DFT results

scandium cobalt carbide Sc<sub>3</sub>CoC<sub>4</sub> (space group Immm, orthorhombic) by r²SCAN => ΔE<sub>f</sub> -0.53 eV/atom
zinc indium tin phosphide ZnIn<sub>2</sub>SnP<sub>4</sub> (space group P-42m, tetragonal) by r²SCAN => shear modulus of elasticity 38 GPa, Young's modulus 97 GPa
CoRu<sub>3</sub>Sb<sub>9</sub>Te<sub>3</sub> (space group R3, rhombohedral) by r²SCAN => ΔE<sub>f</sub> -0.26 eV/atom
TiSn3O8 (space group Immm) by r²SCAN => shear modulus of elasticity 101 GPa, Young's modulus 263 GPa
Ta2Mo3 (space group I4/mmm), spin-orbit: if heavy by the bands' velocities (r2SCAN, with PBEsol's spin-orbit correction) => Drude plasma energy at the r2SCAN level, with any correction for the spin-orbit interaction 6.84 eV
Mo<sub>8</sub>O<sub>15</sub>N (space group P1, triclinic) by r²SCAN => mass per unit volume 6.44 g/cm^3, E<sub>hull</sub> (compound itself excluded from the hull) 15 meV atom⁻¹, cohesive energy E<sub>c</sub> 5.84 eV/atom, DOS at E<sub>F</sub> 0.28 per eV per atom
YAsS (space group Pnma, orthorhombic) by r²SCAN => total magnetic moment per atom 0.00 Bohr magnetons per atom
ScHfN2 (space group P4/mmm) by PBEsol => intrinsic resistivity at 300 K 9.1 μΩ cm
tetragonal SrBi<sub>2</sub>Ta<sub>2</sub>O<sub>9</sub> by G0W0 from r2SCAN, with spin-orbit coupling where it matters, at 300 K => electron DOS effective mass (G0W0) 1.15 m0
HfTaC2 (space group I41/amd), (001) surface by r²SCAN => work function 3.42 eV
BaNi2F6 (space group Pnma) by r2SCAN+U => volume 13.9 A^3/atom
KHI<sub>2</sub> (space group Pmn2<sub>1</sub>, orthorhombic) by r2SCANh (remark: without LO-TO splitting) => maximum zone-center phonon frequency (no LO-TO splitting) 1436 cm-1